Calculated properties

compound; space group; system; functional; remark; result
ZrHf3S5Te3; Pm, no. 6; neutral sulfur monovacancy (site 2 of 5), pure-element reservoirs, 24-atom supercell; r²SCAN+D3(BJ); -; formation enthalpy 4.4 eV
Al5CuTi4; P3m1, no. 156; neutral aluminum monovacancy (site 4 of 5), pure-element reservoirs, 40-atom supercell; MACE-MPA-0 (machine-learned potential); -; formation enthalpy 1.8 eV
Ga2Ni3Ba; P-1, no. 2; substitutional strontium on the barium site, 1/4 substitution; rev-vdW-DF2; -; DOS near E_F (about ±0.4 eV) 0.682 states/eV per atom
Cu4Pd7Ti; P-3m1, no. 164; (10-10) face, 7.4 Å thin film; DFT-HSE06; -; DOS near E_F (about ±0.2 eV) 0.318 states/eV per atom
SbGaTe3; P21/m; -; rVV10; without LO-TO splitting; highest phonon wavenumber at q = 0 (without LO–TO splitting) 210 cm⁻¹
CoCaF5; C2/c, no. 15; substitutional strontium on the calcium site, 1/4 substitution; DFT-r2SCAN; not the ground state; "lattice parameter a 9.048 Å; b-axis length 6.525 Å; lattice parameter c 7.638 Å; doped-site bond distance d_avg, averaged over the 7 nearest neighbours 2.439 Å; relative change in volume per atom 2.659 %"
InSiTe3; P-31m; -; optPBE-vdW; -; "calculated largest energy gap near the Fermi level 0.398 eV; calculated gap between the highest occupied and lowest unoccupied levels 0.398 eV"
Ti6CrMn3Ir2; Amm2; -; DFT-r2SCAN; -; "calculated density 8.803 g/cm3; avg. NN distance r_NN 2.596 Å; lattice parameter a 6.088 Å; b-axis length 4.268 Å; lattice parameter c 12.90 Å; mean nearest-neighbour (NN) distance of manganese for a coordination number of 8 2.617 Å"
PbGeTeO6; P312, no. 149; -; r²SCAN+rVV10; -; heat of formation -1.5 eV per atom
Sc3Te4; C2/m, no. 12; (110) face, 11.6 Å thin film; HSE12; -; DOS near E_F (about ±0.2 eV) 0.278 states/eV per atom
BaNb4O6; P4/mmm; -; DFT-r2SCAN; -; DOS near E_F (about ±0.4 eV) 0.231 states/eV per atom
Sc4GeO8; C2/m, no. 12; -; DFT-HSE06; -; minimum distance between any two atoms 1.874 Å